DFT results

According to PET-OMat-S (machine-learned potential), PbVO4 (I41/amd) (remark: without LO-TO splitting) has a highest-frequency Γ mode without LO–TO splitting of 791 cm⁻¹. At the PBE+U level, Cs4Mn3ZnF12 (R-3m) shows a cell volume per atom of 18 Å³ per atom. According to PET-OMAD-S (machine-learned potential), W6PtAl (No. 200) (+1.5% biaxial strain in the (001) plane, other dimensions held) has an E(ε) − E(0) of 14.03 meV per atom and an average of the two in-plane principal stresses (tension taken as positive) of 9.421 GPa. Experimentally, ZnO (P63mc) has a band gap of 3.3 eV (adamantine, 300 K). According to PBE0@PBE, wurtzite zinc monoxide has a calculated min. direct gap of 3.170 eV.